Calculated properties

Ba<sub>4</sub>Y<sub>2</sub>Cu<sub>7</sub>O<sub>15</sub> [#65] / r²SCAN / ρ<sub>calc</sub>: 6.28 g/cm³ / signed distance to the hull of all other phases (positive above): 4 meV/atom / atomisation energy per atom: 5.05 eV atom⁻¹ / density of states at the Fermi level: 0.18 per eV per atom
BaMg2Au3 [P6/mmm] / r²SCAN / ρ<sub>calc</sub>: 9.35 g/cm³ / signed distance to the hull of all other phases (positive above): 100 meV/atom / atomisation energy per atom: 3.21 eV atom⁻¹ / density of states at the Fermi level: 0.46 per eV per atom
InNb<sub>3</sub>O<sub>9</sub> [#14] / r²SCAN / ρ<sub>calc</sub>: 5.29 g/cm³ / signed distance to the hull of all other phases (positive above): 89 meV/atom / atomisation energy per atom: 6.26 eV atom⁻¹
MgPd<sub>6</sub>Sn [#123] / r2SCAN+rVV10 / ρ<sub>calc</sub>: 10.52 g/cm³ / signed distance to the hull of all other phases (positive above): 7 meV/atom / atomisation energy per atom: 4.48 eV atom⁻¹ / density of states at the Fermi level: 0.73 per eV per atom
BeSnSb2 [I-42d], no spin / r2SCAN+rVV10 / ρ<sub>calc</sub>: 5.54 g/cm³ / atomisation energy per atom: 3.26 eV atom⁻¹
beta-B<sub>2</sub>O<sub>3</sub> [#36] / r²SCAN / ρ<sub>calc</sub>: 3.10 g/cm³ / signed distance to the hull of all other phases (positive above): 11 meV/atom / atomisation energy per atom: 6.71 eV atom⁻¹ [measured: density 3.11 g/cm³ (B2O3-II); B2O3 (hexagonal, P3121): cohesive energy 6.4718 eV per atom (0 K)]
Pb<sub>3</sub>GeTe<sub>4</sub> [#123] / r2SCAN+rVV10 / ρ<sub>calc</sub>: 7.69 g/cm³ / signed distance to the hull of all other phases (positive above): 55 meV/atom / atomisation energy per atom: 3.23 eV atom⁻¹
CaBi2Se2F4 [I4/mmm] / r²SCAN / ρ<sub>calc</sub>: 7.29 g/cm³ / signed distance to the hull of all other phases (positive above): 63 meV/atom / atomisation energy per atom: 3.96 eV atom⁻¹
RhSnS [#61] / r²SCAN / ρ<sub>calc</sub>: 7.56 g/cm³ / signed distance to the hull of all other phases (positive above): 18 meV/atom / atomisation energy per atom: 4.47 eV atom⁻¹
NiGe(BO<sub>3</sub>)<sub>2</sub> [#148] / r2SCAN+U / ρ<sub>calc</sub>: 4.82 g/cm³ / signed distance to the hull of all other phases (positive above): -12 meV/atom
mcconnellite (CuCrO<sub>2</sub>) / r2SCAN+U / ρ<sub>calc</sub>: 5.60 g/cm³ / signed distance to the hull of all other phases (positive above): -59 meV/atom
Ca<sub>2</sub>AlF<sub>7</sub> [#62] / r2SCAN+rVV10 / ρ<sub>calc</sub>: 3.16 g/cm³ / signed distance to the hull of all other phases (positive above): 5 meV/atom / atomisation energy per atom: 5.57 eV atom⁻¹
CaHf<sub>2</sub>Ir<sub>3</sub> [#123] / r²SCAN / ρ<sub>calc</sub>: 14.64 g/cm³ / signed distance to the hull of all other phases (positive above): -3 meV/atom / atomisation energy per atom: 6.90 eV atom⁻¹ / density of states at the Fermi level: 0.42 per eV per atom
WS<sub>7</sub>F<sub>48</sub> [#229] / rev-vdW-DF2 / ρ<sub>calc</sub>: 2.58 g/cm³ / signed distance to the hull of all other phases (positive above): 10 meV/atom
Ba4VN4 [P-1] / r2SCAN+rVV10 / ρ<sub>calc</sub>: 5.45 g/cm³ / signed distance to the hull of all other phases (positive above): 23 meV/atom / atomisation energy per atom: 4.76 eV atom⁻¹
LaSi<sub>2</sub>P<sub>6</sub> [#36] / r²SCAN / ρ<sub>calc</sub>: 3.34 g/cm³ / signed distance to the hull of all other phases (positive above): -23 meV/atom / atomisation energy per atom: 4.30 eV atom⁻¹